[r2SCAN+U+rVV10] rhombohedral FeAsO₃ in R3̄: cell volume per atom = 13 Å³ per atom
[r2SCAN] orthorhombic Sr₃RuO₅ in Immm: density ρ = 5.57 g/cm³, energy relative to competing phases = 47 meV/atom, cohesive energy E_c = 5.32 eV per atom, total density of states (TDOS) at E_F = 0.09 per eV per atom
[r2SCAN+rVV10] ScTi3N5 in Cmcm: magnetic moment per atom = 0.0 μ_B/atom
[r2SCAN+rVV10] monoclinic ordered AgAlTe₁.₅S₀.₅ in C2: cell volume per atom = 28 Å³ per atom
[r2SCAN] Y2Fe2Pd in I4/mmm: magnetic moment per atom = 0.9 μ_B/atom
[r2SCAN] CaAl4As4S in Amm2: cell volume per atom = 23 Å³ per atom
[r2SCAN] orthorhombic LuScAl₂O₆ in Pmc2₁: magnetic moment per atom = 0.0 μ_B/atom
[r2SCAN] orthorhombic RuSiO₄ in Cmcm: cell volume per atom = 11 Å³ per atom
[r2SCAN] InNbWN4 in Cm: density ρ = 8.49 g/cm³, energy relative to competing phases = 127 meV/atom, cohesive energy E_c = 5.65 eV per atom
[r2SCAN+rVV10] triclinic ZnSi₂Bi₂ in P1̄: formation energy per atom = 0.1 eV per atom
[r2SCAN] rhombohedral Hf₁₁N₁₂ in R3̄m, along: 0 0 1: ideal strength under tension parallel to c = 61.7 GPa, elongation at peak tensile stress = 20 %
[r2SCAN] SrMnF6 in R-3 (remark: the magnetic order is undecided): site magnetic moment (max.) = 2.43 Bohr magnetons, net magnetization = 0.36 T, energy change from FM to the most stable non-FM ordering = 0.0 meV per magnetic atom
[r2SCAN] (100) monoclinic Ag₄TeO₅ surface in C2/c: VBM depth below vacuum = 5.5 eV
[r2SCAN] Mn2Pd6B in P4/mmm (remark: not an altermagnet): spin polarisation of the current along its most favourable direction = 0.00 %, maximal altermagnetic spin-splitting energy = 0.00 eV, mean altermagnetic band splitting = 0.000 eV
[r2SCAN+U] monoclinic La₄Ti₂O₉ in P2/c: bulk modulus = 125 GPa
[HSE06] rhombohedral Lu₆HgSnO₁₂ in R3: magnetic moment per atom = 0.0 μ_B/atom
[HSE06] Sr9La6Al6Re4O35 in Immm: calculated VBM–CBM gap = 2.7 eV
[r2SCAN] trigonal Sc₂WN₄ in P3̄m1: cell volume per atom = 13 Å³ per atom
[r2SCAN+U] (310) orthorhombic LuCuO₃ surface in Cmc2₁: surface energy per unit area = 0.8 J m⁻²
[r2SCAN] monoclinic Zn₄MoN₄ in P2₁: density ρ = 6.07 g/cm³, energy relative to competing phases = 38 meV/atom, cohesive energy E_c = 3.69 eV per atom, total density of states (TDOS) at E_F = 0.03 per eV per atom
[HSE06] tetragonal KBaRuH₆ in I4̄m2: calculated minimum direct energy gap = 2.14 eV
[r2SCAN+U] triclinic Ni₂InGaO₅ in P1̄: energy relative to competing phases = 32 meV/atom
[r2SCAN] orthorhombic CaCr₆Sn in Pmma: density ρ = 5.63 g/cm³, energy relative to competing phases = 130 meV/atom, cohesive energy E_c = 3.34 eV per atom
[r2SCAN+U+rVV10] triclinic KFeH₄P₄O₁₄ in P1̄: net magnetisation per magnetic atom with non-collinear spins allowed = 0.00 Bohr magnetons